Task: estimate the r2SCAN with semicore states result for a Ga atom (bonded to 4 O at 1.83 to 1.86 Å) in amorphous InGaZnO4 (defect-free, quenched sample 5) (remark: such values missed their lab check; a learned potential made the glass).
Answer: ⁷¹Ga NMR quadrupolar coupling parameter C_Q -10.1 MHz

Q: What does ωB97X-D3(BJ) give for gaseous YOBr⁺ (doublet, cation of: bromooxoyttrium)?
A: The harmonic vibrational wavenumber (mode 1 of 3, in increasing order) is 84 1/cm, the harmonic vibrational wavenumber (mode 2 of 3, in increasing order) is 329 1/cm and the harmonic vibrational wavenumber (mode 3 of 3, in increasing order) is 633 1/cm.

Task: estimate the r2SCAN result for an O interstitial in bixbyite In2O3 (charge +2, atom: In with 5 O at 2.06 to 2.20 Å, 4.3 Å from the defect).
Answer: QTAIM atomic charge of In in the ground state 1.89 e and shift in the QTAIM atomic charge of In from its value in the defect-free crystal -0.04 e

Task: estimate the r2SCAN result for Pt (Fm-3m) (shear plane (111), shear direction [1-10], remaining stresses zero) (remark: a lower, probably false magnetic state was set aside).
Answer: volume strain εV under 7% applied shear strain 0.2 %

Task: estimate the optB88-vdW//rev-vdW-DF2 result for the reaction BH2N(CH3)2* → BHN(CH3)2* + H* on Mo(321) (remark: not checked against measurements).
Answer: ΔE of reaction with adsorbates at infinite separation -0.38 eV

Task: estimate the LAK on r2SCAN geometries result for a Ga atom (bonded to 4 O; 3.00 Å from the defect) at interstitial H (charge -1; as a hydroxyl; nearest metals Zn at 2.4 Å, Ga at 2.5 Å, Zn at 2.5 Å, Zn at 2.5 Å and Ga at 3.0 Å) in a-Ga-Zn-O (cation ratio Ga:Zn = 1:2) (remark: such values missed their lab check; a learned potential made the glass; metals trap two of the electrons, and in HSE06 such forms are almost never as stable as charge +1; the sign means little, as η is near 1).
Answer: ⁷¹Ga NMR quadrupolar coupling parameter C_Q 10.2 MHz

Task: estimate the r2SCAN+rVV10 result for the etch step (*Si)2(*SiF)Si• + IF5(g) → (*Si)2(*SiF)SiF + IF4(g) (the dangling bond taking F from IF5) on Si(100)-(2×1) surface with every surface dimer terminated by one F per atom (surface area of 1.18 nm² per cell).
Answer: Si-F separation at the saddle point (bond formed in the reaction) 2.21 Å, r(F-I) at the TS, bond broken 2.06 Å and lower bound on ν‡, the imaginary frequency at the saddle point 367 1/cm

Q: What does r2SCAN ΔSCF give for a N interstitial neighboring a substitutional Ge impurity at the Al site in wurtzite AlN (charge 0, atom: Ge with 4 N at 1.75 to 1.89 Å, part of the defect) (remark: such values missed their lab check)?
A: The Ge 2p core-level binding energy shift relative to substitutional Ge on the Al site in charge state +1 is -1.02 eV, the Ge 2p initial-state CLS vs. Ge_Al (q = +1) is -0.91 eV and the Ge 2p XPS shift due to final-state effects (referenced to germanium substituting for aluminum in the +1 charge state) is -0.11 eV.